Computed values

We ran revTPSS on Al2Ti in Cmmm and found that its theoretical band gap Eg is 0.00 eV.
When Li6PO5I in F-43m is calculated with HSE06 hybrid DFT, the theoretical band gap Eg is 6.91 eV.
We ran HSE06+D3 on ZrTiS4 in P2/m and found that its theoretical band gap Eg is 1.08 eV.
When Zr4N2O5 in I4cm is calculated with HISS, the theoretical band gap Eg is 4.28 eV.
When TiRuBi2O6 in R-3m (pressurized to 1.5 GPa) is calculated with HSEsol, the theoretical band gap Eg is 0.63 eV.
When ordered Ga0.875Al0.125As0.25Sb0.75 in Pm is calculated with HSE06 hybrid DFT, the theoretical band gap Eg is 0.48 eV.
When Cu3SbSe4 in Fmm2 is calculated with HSE06 hybrid DFT, the theoretical band gap Eg is 0.00 eV. Measurements on Cu3SbSe4 (I-42m) find a band gap of 0.31 eV (300 K, reported gaps scatter widely, probably defects, absorption).
When FeScGe in I4/mmm (AFM stacking of FM (001) layers) is calculated with r2SCAN meta-GGA (remark: doubtful: it relaxed to a cell whose proportions differ from the given one's by over 8%), the theoretical band gap Eg is 0.00 eV.
We ran r2SCAN meta-GGA on Mn3SrO4 in P4/mmm and found that its theoretical band gap Eg is 0.00 eV.
We ran HSE06+D3 on antimony(V) chloride in P6_3/mmc (pressurized to 0.5 GPa) and found that its theoretical band gap Eg is 3.05 eV.
We ran HSE06+D3 on xenon in Im-3m and found that its theoretical band gap Eg is 7.38 eV. Experimentally, Xe (solid, Fm-3m) has a band gap of 9.3 eV (55 K).
When SbAs3Te6 in P2_1/m (+1.2% equibiaxial strain in (001)) is calculated with HSE06 hybrid DFT, the theoretical band gap Eg is 0.67 eV.
When YbCsF3 in Pm-3m is calculated with r2SCAN meta-GGA (remark: 4f levels left out), the theoretical band gap Eg is 8.25 eV.
When ordered Cd0.2Zn0.8S0.4Se0.6 in Imm2 (-1% equibiaxial strain in (100)) is calculated with PBEsol+D3(BJ), the theoretical band gap Eg is 1.55 eV.
We ran MS-PBEl on ZrNbSi2Sb2 in P4mm and found that its theoretical band gap Eg is 0.00 eV.
When delafossite copper aluminum dioxide in R-3m (+3% strain along [1-100], no Poisson relaxation) is calculated with HSE06 hybrid DFT, the theoretical band gap Eg is 3.39 eV.
We ran r²SCAN+rVV10 on C20H16Br2 in P-1 (+0.8% biaxial strain in the (001) plane) and found that its theoretical band gap Eg is 3.25 eV.
When CuGa4MnSe8 in R3m is calculated with HSE06 hybrid DFT, the theoretical band gap Eg is 0.00 eV.
We ran optPBE-vdW on InAuO2 in P6_3/mmc and found that its theoretical band gap Eg is 0.00 eV.
We ran CAM-B3LYP on ordered ZnSe0.2Te0.8 in I-4m2 and found that its theoretical band gap Eg is 4.41 eV.
We ran DFT (PBEsol) on MnCo2Zn3 in Cmmm and found that its theoretical band gap Eg is 0.00 eV.
We ran r2SCAN meta-GGA on Ga4YLaCa2Si4 in C2/m (same cell size and shape as Ca2LaYAl4Si4) and found that its theoretical band gap Eg is 0.00 eV.
When C10Br8 in P21/c is calculated with HSE03+SOC, the theoretical band gap Eg is 2.62 eV.
When a sheet of ZrSe2 is calculated with HSE06 hybrid DFT, the theoretical band gap Eg is 1.29 eV.
When La6C2SnSb in Fm-3m is calculated with WC, the theoretical band gap Eg is 0.00 eV.
We ran DFT-LDA on Au3Co2Ti3 in P-62m and found that its theoretical band gap Eg is 0.00 eV.
When Co2ZrMg in Fm-3m (+3% equibiaxial strain in (110)) is calculated with DFT (PBEsol), the theoretical band gap Eg is 0.00 eV.
When BiAlPb2O6 in Fm-3m (same cell size and shape as Ba2AlBiO6) is calculated with HSE06 hybrid DFT, the theoretical band gap Eg is 1.24 eV.
When C11b AlCr2 in I4/mmm (pressurized to 6 GPa) is calculated with HSE06 hybrid DFT, the theoretical band gap Eg is 0.00 eV.
When rock-salt indium monophosphide in Fm-3m ((001)-plane biaxial strain: -1.5%, cell clamped out of plane) is calculated with HSE06 hybrid DFT, the theoretical band gap Eg is 0.00 eV. As measured, InP (phase not stated) has a band gap of 1.35 eV (p-type layer).
When Sm3S4 in I-43d (same cell size and shape as La3S4) is calculated with HISS, the theoretical band gap Eg is 0.00 eV.
We ran HSE06 hybrid DFT on Fe6Mn in C2/m (under uniaxial strain of +3% in the [010] direction) (remark: not the ground state; doubtful: it relaxed to a cell whose proportions differ from the given one's by over 8%) and found that its theoretical band gap Eg is 0.00 eV.